First-principles data

When a freestanding ZrO2 membrane with (111) faces and 5 cation layers, derived from the cubic Fm-3m polymorph (with 2 × (O replaced by NH) on each face per 45 Å² cell) is calculated with one-shot HSE06 on r2SCAN+rVV10 orbitals and geometries (remark: not checked against measurements; the film left that phase as it relaxed, and what it became depends on the search; the bare film was held to its symmetry), the total-energy change per substitution of NH for O on the bare film, with uptake of NH3 and release of H2O (negative when energetically favoured) is 0.784 eV.